NH₂ adsorption on the bare alpha-quartz SiO₂(0001) slab capped by siloxane bridges, associative (non-dissociative) adsorption at 0.70 nm⁻² by r²SCAN+rVV10 (remark: not checked against measurements) => adsorbate binding energy E_b (more negative = stronger binding) -0.17 eV
SiMe3(NEt2) adsorbed on hydroxylated α-Al2O3(0001), with 15.3 bridging OH per nm², associative (non-dissociative) adsorption at 0.73 nm⁻² by HSE06-D3//r²SCAN+rVV10 (remark: not checked against measurements) => adsorbate binding energy E_b (more negative = stronger binding) -0.89 eV
W(CO)₆ adsorbed on H-terminated Si(111), with one H on each top Si atom, associative (non-dissociative) adsorption at 0.87 nm⁻² by rev-vdW-DF2//r²SCAN+rVV10 (remark: not checked against measurements) => adsorbate binding energy E_b (more negative = stronger binding) -0.28 eV
SiH₃Cl on fluorinated monoclinic HfO₂(1̄11) with 18.3 F/nm², associative (non-dissociative) adsorption at 0.76 nm⁻² by ωB97M-V//r²SCAN+rVV10 (remark: not checked against measurements; the surface is metastable, as it has a lower form) => adsorbate binding energy E_b (more negative = stronger binding) -0.48 eV